First-principles data

Calculations on an O atom (bonded to 1 In and 2 Zn; 3.42 Å from the defect) at interstitial H (charge +1; as a hydroxyl; nearest metals Zn at 2.4 Å, Zn at 2.5 Å, Zn at 2.5 Å, Zn at 2.7 Å and In at 3.2 Å) in amorphous 1:1:4 indium-gallium-zinc oxide with r2SCAN (remark: not checked against measurements; a learned potential made the glass; without the cell's charged background, about 0.2 eV higher per unit of positive charge; with the core hole its sign may differ) yield an initial-state O 1s core-level shift (CLS) from the mean O binding energy in the defect-free film of -0.04 eV and a defect-induced initial-state shift in the O 1s binding energy of the same atom of 0.09 eV.